We ran rVV10 on Al$_{3}$Ag$_{4}$La$_{2}$Si in P$\bar{4}$m2 (remark: doubtful: it includes the strain energy of another functional's geometry) and found that its formation energy is -0.31 eV per atom.
We ran r2SCAN+D3(BJ) on Hf$_{3}$TeS$_{5}$ in P31m and found that its formation energy is -1.73 eV per atom.